The reaction O-Co(C5H5)* + HCOOH → O-Co(O2CH)* + CpH (co-reactant's ligand exchange; following O-H* + CoCp2 → O-Co(C5H5)* + CpH; the grafted Co is bonded to one O and one OH of the surface) on OH-terminated α-cristobalite SiO₂(101), 4.9 single SiOH/nm² (lateral cell area of 1.63 nm²) was studied in r²SCAN+rVV10 (remark: not checked against measurements; the reference surface isn't in its lowest form), where its desorption energy of the gaseous product equals 0.41 eV.

The reaction N-H* + TiCp(NMe2)3 → N-Ti(C5H5)(NMe2)2* + HNMe2 (first ligand exchange) on (0001) surface of β-Si₃N₄ covered with NH₂ (6.0 nm⁻²) and NH (6.0 nm⁻²) (lateral cell size 1.50 nm²) was studied in r²SCAN+rVV10 (remark: not checked against measurements; includes a rearrangement after desorption), where its desorption energy of the gaseous product equals -0.59 eV.

Within rev-vdW-DF2//r²SCAN+rVV10, the etch step (*Si)SiI3 + I(g) → *Si• + SiI4(g) (I• breaking the last Si-Si back bond; once the site has reacted with 2 HI) on Si(111) terminated with one H per outermost Si atom (A = 1.15 nm² per surface cell) (remark: not checked against measurements; its electronic state is in doubt; other bonds change too; the path was followed in a higher electronic state) is found to have a desorption energy of the gaseous product of 0.46 eV.

The etch step (*Ge)2(*GeH)Ge• + Cl2(g) → (*Ge)2(*GeH)GeCl + Cl(g) (the dangling bond taking Cl from Cl2) on (100) germanium with a 2×1 dimer reconstruction and every dimer atom singly H-terminated (1.28 nm² slab model) was studied in rev-vdW-DF2//r²SCAN+rVV10 (remark: not checked against measurements; other bonds change too), where its desorption energy of the gaseous product equals 1.78 eV.

The etch step *Ga + *AsH + HF(g) + NH3(g) → *Ga-F + *AsH-H + NH3(g) (HF splitting its H-F bond over Ga and AsH, with NH3 as the proton's relay) on GaAs(110), with one OH on each top Ga and one H on each top As (1.35 nm² cell) was studied in ωB97M-V//r²SCAN+rVV10 (remark: not checked against measurements; a better way to the gas may need less; other bonds change too; the surface is metastable, as it has a lower form), where its desorption energy of the gaseous product equals 0.65 eV.

Within RPBE//r²SCAN+rVV10, the etch step *AlF2 + *O + HF(g) + H2O(g) → *AlF2-F + *O-H + H2O(g) (HF splitting its H-F bond over AlF2 and O, with H2O as the proton's relay) on fluorinated alpha-phase Al₂O₃(0001) carrying 5.1 on-top F and 5.1 bridging F per nm² (1.37 nm² slab model) (remark: not checked against measurements; a better way to the gas may need less; other bonds change too; the product isn't quite the equation's) is found to have a desorption energy of the gaseous product of 0.55 eV.

The etch step *In + *PH2 + HF(g) → *In-F + PH3(g) (HF turning PH2 into PH3; once the site has reacted with 2 HF) on bare InP(110) (1.47 nm² cell) was studied in HSE06-D3(BJ)//r²SCAN+rVV10 (remark: not checked against measurements; a better way to the gas may need less), where its desorption energy of the gaseous product equals 1.34 eV.